adatom-reconstructed clean Ge(111)-2×2, reaction SbCl3(g) → SbCl2* + Cl* (dissociative adsorption; SbCl2 goes to the Ge rest atom and Cl to the Ge adatom) at an adatom and the nearest rest atom (bare Ge and bare Ge), surface supercell of 1.66 nm²
functional: r²SCAN+rVV10
zero-point energy correction to the adsorption energy before reaction: 0.00 eV
zero-point energy correction to the reaction energy from the separated reactants to the product: 0.03 eV

fluorinated ZnO(10$\bar{1}$0) in the wurtzite structure, 11.9×10¹⁴ F/cm², ligand transfer F* + HfCl4 → Cl* + HfFCl3, which hands Cl to a top Zn atom (originally bonded to 4 F and 1 O), cell area 1.34 nm²
functional: r²SCAN+rVV10
remark: the surface is metastable, as it has a lower form
zero-point correction to the adsorption energy before reaction: 0.03 eV
ZPE(separated products) − ZPE(separated reactants): 0.00 eV

hydroxylated bixbyite In$_2$O$_3$(111) with 3.4 bridging OH nm⁻², reaction O-H* + ZrCl4 → O-ZrCl3* + HCl (first ligand exchange), simulation cell of area 1.78 nm²
functional: r²SCAN+rVV10
remark: includes a rearrangement of the surface
zero-point energy correction to the adsorption energy before reaction: 0.02 eV

amorphous HfO2 with 6.7 F per nm², ligand transfer F* + Sn(acac)2 → acac* + SnF(acac), which hands acac to a top Hf atom (originally bonded to 5 F and 1 O), 1.19 nm² cell
functional: r²SCAN+rVV10
remark: one patch of a glass that a learned potential made; the surface is metastable, as it has a lower form
zero-point correction to the adsorption energy before reaction: 0 eV
ZPE(separated products) − ZPE(separated reactants): 0.00 eV

(101) face of α-cristobalite (SiO$_2$) bearing 4.9 single silanols (≡Si–OH) per square nanometre, reaction Ga-O-H* + Ti(OMe)4 → Ga-O-Ti(OMe)3* + MeOH (next cycle's ligand exchange; following O-H* + GaMe3 → O-GaMe2* + CH4 and then O-GaMe2* + H2O → O-GaMe(OH)* + CH4 and then O-GaMe(OH)* + H2O → O-Ga(OH)2* + CH4; the grafted Ga is bonded to one O and one OH of the surface), simulation cell of area 1.63 nm²
functional: r²SCAN+rVV10
remark: includes a rearrangement of the surface; other bonds change too; the reference surface relaxed to a lower form; the starting fragment isn't quite the equation's
zero-point energy correction to the adsorption energy before reaction: 0.02 eV

5-fold site on the GaF$_3$(01$\bar{1}$2) surface, ligand transfer F* + AlCl3 → Cl* + AlFCl2, which hands Cl to a top Ga atom (originally bonded to 5 F), cell area 2.01 nm²
functional: r²SCAN+rVV10
zero-point correction to the adsorption energy before reaction: 0.07 eV

bare Co(0001) surface, reaction CCTBA → CO* + C11H10Co2O5* (dissociative adsorption), surface supercell of 0.84 nm²
functional: r²SCAN+rVV10
zero-point energy correction to the adsorption energy before reaction: -0.11 eV
zero-point energy correction to the reaction energy from the separated reactants to the product: -0.12 eV

Si$_{0.5}$Ge$_{0.5}$(100)-(2×1) slab whose dimer atoms each carry one H, reaction Si-H* + SiH2(NEt2)2 → Si-SiH2(NEt2)* + HNEt2 (ligand exchange on a hydrogen-ended surface), surface supercell of 1.22 nm²
functional: r²SCAN+rVV10
remark: one random arrangement of the alloy
zero-point energy correction to the adsorption energy before reaction: 0.01 eV
ZPE contribution to the overall reaction energy, with reactants and products both at infinite separation: 0.07 eV

InF3(01-12), ligand transfer F* + AlCl2(CH3) → Cl* + AlFCl(CH3), which hands Cl to a top In atom (originally bonded to 6 F), 1.17 nm² cell
functional: r²SCAN+rVV10
zero-point correction to the adsorption energy before reaction: 0.01 eV